First-principles data

Compound; Space group; System; experimental value; Functional; Result
Y2NiP2 (11-28); P63/mmc; spin polarization neglected; -; r²SCAN; surface energy 1.40 J/m2
FeCoB3 (101); Cmcm; -; -; r²SCAN; surface energy 1.78 J/m2
NiTeO4; I41md; -; -; r²SCAN+U; "maximum local magnetic moment 1.69 Bohr magnetons; saturation magnetisation μ_0M_s 0.00 T; lowest energy among non-FM spin configurations, referenced to FM -24 meV per magnetic atom"
Tb5BiTe5 (010); C2/m; -; -; r²SCAN+rVV10; surface energy 0.55 J/m2
ZrCo2Si2; I4/mmm; -; -; PBEsol; increase in Raman shift of the highest-energy Raman-allowed mode under a linear compression of 1% 29.9 cm⁻¹
Sc2SnTe; R-3m; -; -; the bands' velocities (r²SCAN, with PBEsol's spin-orbit correction); r2SCAN plasma frequency 2.41 eV
Ca2Ge3O8; C2/m; -; -; Boltzmann equation in r²SCAN+U; "wave-like tunneling fraction of the lattice thermal conductivity at 300 K from the Boltzmann transport equation with r2SCAN+U 6.37 %; r2SCAN+U Boltzmann-transport phonon thermal conductivity anisotropy factor (highest/lowest direction) at T = 300 K 1.67; lowest directional κL at 300 K (r2SCAN+U, phonon BTE) 6.05 W/mK; average phonon linewidth-to-frequency ratio at 300 K from the Boltzmann transport equation with r2SCAN+U 2.53 %; average lattice thermal conductivity at 300 K from the Boltzmann transport equation with r2SCAN+U 7.62 W/mK; mean phonon thermal conductivity κph at 300 K and 50 nm grain size calculated using r2SCAN with a Hubbard U correction 4.1 W/mK"
Be2GeSiP4; I-4; sulfur-for-phosphorus substitution; -; the study of a defect (r²SCAN, against HSE06's band edges); E_form (mid-gap Fermi level, growth conditions favoring the defect) 0.96 eV
MnGeO3 ilmenite; -; -; MnGeO3 (orthopyroxene (enstatite type), Pbca): density = 4.777 g/cm³ (X-ray lattice constants); r²SCAN; "D_calc 5.60 g cm⁻³; energy relative to competing phases -11 meV/atom; E_coh 5.02 eV atom⁻¹"
Tm3InC; Pm-3m; -; -; r²SCAN; "rigidity modulus 79 GPa; Young's modulus 184 GPa"
K4NaNb5O15 (10-5); Pm; -; -; r²SCAN; surface energy 0.71 J/m2
LiIr3; Imm2; -; -; r²SCAN, intrinsic part, bands filled at 300 K; "SHC for spin along the spin-current direction (r2SCAN) 226 ħ/e S/cm; r2SCAN SHC 202 ħ/e S/cm"
Ba4O3; R-3m; -; -; r²SCAN+rVV10; net magnetic moment μ 0.00 μB/atom
Cr3MnAl2; P4/mmm; -; -; r²SCAN; net magnetic moment μ 0.96 μB/atom
Th4B2C4O; C2/m; (111) surface; -; r²SCAN; vacuum work function 2.37 eV
K14In4O13; P21/c; -; -; HSE06, with r²SCAN's spin-orbit correction; computed bandgap of the photodiode absorber 3.35 eV
half-Heusler ScNiBi; F-43m; -; -; AMSET without the carriers' screening of phonons (r²SCAN's bands fitted to HSE06's, with spin-orbit coupling); "μe (AMSET, 300 K) 225 cm²/Vs; (S²σ)_max (n-type, T = 300 K, AMSET) 69.7 μW/(cm K²); thermoelectric power from AMSET for 10¹⁹ electrons/cm³ at 300 K -379 μV K⁻¹; peak n-type ZT at 300 K with an assumed lattice thermal conductivity 1.13; second-best-axis μn at 300 K computed with AMSET 225 cm²/Vs; intrinsic electron–polar-phonon scattering rate at 300 K 11.8 per ps"
NdBiO2Cl2; P4/nmm; -; -; r²SCAN; "D_calc 6.72 g cm⁻³; energy relative to competing phases 25 meV/atom"
BaZrN2; P4/nmm; -; -; r²SCAN+rVV10; net magnetic moment μ 0.00 μB/atom
La3ZnCrS7; P63; -; -; HSE06; computed bandgap 2.01 eV
MgZnTeS; R3m; temperature: 300, mass of: S, mass: 79.0; -; Boltzmann equation in r²SCAN+rVV10, with S's mass set to 79; "wave-like tunneling fraction of the lattice thermal conductivity at 300 K from the Boltzmann transport equation in r2SCAN with the mass of one element altered 0.40 %; four-phonon scattering fraction for heat-carrying modes at 300 K from the Boltzmann transport equation with r2SCAN and an altered atomic mass for one element 15.3 %; mean free path above which phonons carry half of the heat at 300 K (Boltzmann transport equation, r²SCAN, altered mass for one element) 98.1 nm; κL along a at 300 K (BTE, r2SCAN, one element's mass modified) 17.49 W/mK; r2SCAN lattice thermal conductivity κ_lat in the b direction at 300 K from the Boltzmann transport equation with one element's mass altered 17.49 W/mK; κph ∥ c (300 K, phonon BTE, DFT-r2SCAN, modified mass for one element) 12.68 W/mK"
BaTh3As4; R-3m; -; -; isotropic Eliashberg theory in r²SCAN; superconducting critical temperature Tc (isotropic Migdal–Eliashberg, r2SCAN) 0.0 K
ScZrCoSi2; C2/m; -; -; r²SCAN; volume per atom 15.9 Å3/atom
La2TeS2; P-3m1; -; -; Boltzmann equation in r²SCAN+rVV10; "ratio of coherence conductivity κc to total lattice thermal conductivity κL at 300 K (BTE with the r2SCAN functional) 1.00 %; κL anisotropy (max/min) at 300 K from the r²SCAN phonon BTE 1.17; minimum principal component of κph(300 K) from the BTE at the r²SCAN level 4.65 W/mK; average phonon linewidth-to-frequency ratio at 300 K from the Boltzmann transport equation with r2SCAN 1.30 %; average κ_lat (r2SCAN+vdW, 300 K) 4.91 W/mK"
YVO4; I41/amd; -; refractive index = 1.98 (zircon type, at 589 nm, synthetic), size of the birefringence = 0.2268 (single crystal, at 589 nm, positive uniaxial); r²SCAN, on the structure from r²SCANh, of the electrons alone, at long wavelengths; "n_r2SCAN 1.988; birefringence calculated with r²SCAN 0.188"
Sc4ZrO; C2/c; -; -; r²SCAN; E_f -1.05 eV atom⁻¹
Zn2TeSe; P-4m2; -; ZnSe0.5Te0.5 (alloy, F-43m): band gap = 2.3 eV, band gap = 2.12 eV; HSEsol; "computed smallest valence-to-conduction band separation at the same k-point 1.88 eV; computed band gap in the presence of spin-orbit coupling 1.62 eV; D_calc 5.59 g cm⁻³; energy relative to competing phases 25 meV/atom"
NaBaBi; P-62m; -; -; HSE06; "computed smallest valence-to-conduction band separation at the same k-point 0.84 eV; D_calc 5.51 g cm⁻³; energy relative to competing phases -77 meV/atom"
LaNi2AsN; Cmcm; -; -; r²SCAN, with independent particles; "Im(ñ) of the film at 365 nm 1.73; film RI at 365 nm 2.14"
Fe2CrAl (100); F-43m; -; -; r²SCAN; surface energy 2.23 J/m2
scheelite-type BaWO4; -; -; -; HSE06; computed smallest valence-to-conduction band separation at the same k-point 6.35 eV
Ag4(SeO4)Te; P213; -; -; DD-r²SCANH with spin-orbit coupling; smallest vertical gap relative to the band gap Eg, both from DD-r2SCANH 0.06 eV